Calculated properties

formula & symmetry & functional & result & measured \\
\hline
Li2Be2SiTe5 & C2 & HSE06 & calculated direct gap Eg^dir 2.72 eV & - \\
PbMg(CO3)2 & R32 & HSE06 & calculated direct gap Eg^dir 5.48 eV & - \\
NaCa2ScO4 & Cmmm & HSE06 & calculated direct gap Eg^dir 5.57 eV & - \\
Na2Li4S3 & Amm2 & r2SCAN+rVV10 & calculated direct gap Eg^dir 3.99 eV & - \\
TaO(PO4) & P2_1 & r2SCAN & calculated direct gap Eg^dir 4.37 eV & - \\
NaSi2BO6 & P4_3 & PBEsol & calculated direct gap Eg^dir 5.27 eV & - \\
double perovskite Cs2BiCuCl6 & - & r2SCAN+rVV10 & calculated direct gap Eg^dir 1.98 eV & - \\
ordered Sn0.5Ge0.5O2 & I-4 & HSE06 & calculated direct gap Eg^dir 4.93 eV; density 3.62 g/cc; decomposition energy (negative if stable) 182 meV per atom & - \\
Ra2BiSbO6 & Fm-3m & HSE06 & calculated direct gap Eg^dir 3.97 eV; density 9.06 g/cc; decomposition energy (negative if stable) -22 meV per atom & - \\
RbHf2AsS3 & Cm & HSE06 & calculated direct gap Eg^dir 0.78 eV & - \\
LiGaCl4 & I-4 & HSE06 & calculated direct gap Eg^dir 6.18 eV & - \\
monoclinic Mg2NiH4 & - & HSE06 & calculated direct gap Eg^dir 2.62 eV & band gap = 1.68 eV (low-temperature monoclinic, powder, resistivity and reflection) \\